Computed values

compound; space group; system; functional; remark; result; experiment
trigonal magnesium titanium molybdenum oxide (MgTiMoO₆); P3; -; r2SCANh; without LO-TO splitting; highest optical phonon frequency at Γ 845 cm^-1; -
trigonal Pb(CN)I; P3m1; -; HSE06 hybrid DFT; -; calculated smallest direct gap 3.43 eV; -
tetragonal Ge₂VO₆; P4₂/mnm; temperature: 300; Boltzmann equation in PET-OMat, on a structure that the potential relaxed and DFT didn't; -; "off-diagonal share of the lattice thermal conductivity at 300 K in an MLIP-based BTE calculation 3.33 %; fractional four-phonon scattering rate Γ4/Γ_tot of heat-carrying phonons at 300 K from the Boltzmann transport equation (BTE) using an ML interatomic potential 3.6 %; phonon MFP at 50% of cumulative κL at 300 K from the Boltzmann transport equation with an MLIP 46.0 nm; 300 K lattice thermal conductivity (LTC) along a from the Peierls–Boltzmann equation using a machine-learned potential 19.98 W/mK; κ_lat along the b axis at 300 K from the phonon Boltzmann equation with a machine-learned potential 19.98 W/mK; lattice thermal conductivity κL in the c direction at 300 K from the phonon BTE with a machine learning interatomic potential 24.35 W/mK"; -
CoRhSi4; I41/amd; spin-orbit: if heavy; r2SCAN with the coupling to phonons; -; linear specific heat coefficient γel (r2SCAN, incl. any SOC correction) 6.73 mJ/(mol K²); -
PaTcGe; Pnma; -; r2SCAN meta-GGA; -; "shear modulus 54 GPa; elastic modulus 143 GPa"; -
SrCdSn2O6; R3; -; DD-r2SCANH with spin-orbit coupling; -; calculated bandgap energy 4.45 eV; -
orthorhombic germanium diarsenide; Pnma; -; HSE06 hybrid DFT; -; calculated smallest direct gap 0.76 eV; GeAs2 (orthorhombic GeAs2 type, Pbam): band gap 1.06 eV
hexagonal tantalum rhenium boride (TaReB₄); P-6m2; -; Meep, on r2SCAN; -; "image contrast of the mask's dense lines 95.9 %; reticle-induced offset in best focus between two pitches 6.0 nm"; -
cubic magnesium nitride; Ia-3; -; r2SCAN meta-GGA; -; "shear modulus 86 GPa; elastic modulus 207 GPa"; -
monoclinic Ti₈C₄N₃; C2/m; -; r2SCAN with the coupling to phonons; -; r2SCAN Sommerfeld coefficient 13.61 mJ/(mol K²); -
monoclinic Ru₂Te₃Se; P2₁; (001) surface; r2SCAN meta-GGA; -; ionisation energy 5.10 eV; -
orthorhombic Fe₃Ge₂O₈; Cmce; -; r2SCAN+U; -; "shear modulus 72 GPa; elastic modulus 187 GPa"; -
monoclinic Cs₈KYZr₃Sb₈; C2; -; an independent-particle absorption spectrum (r2SCAN, shifted to HSE06's gap); -; calculated offset of the absorption edge above Eg 0.15 eV; -
monoclinic Cs₂BrCl₅; P2₁/m; -; r2SCAN meta-GGA; -; magnetic moment per atom 0.00 μB/atom; -
hexagonal tantalum tungsten gallium carbide (Ta₄WGa₃C); P6₃22; (21-30) surface; r2SCAN meta-GGA; -; E_surf 2.44 J m⁻²; -
rhombohedral AlSi₂P; R3m; -; HSE06 hybrid DFT; -; "calculated smallest direct gap 2.18 eV; calculated density 2.32 g/cm^3"; -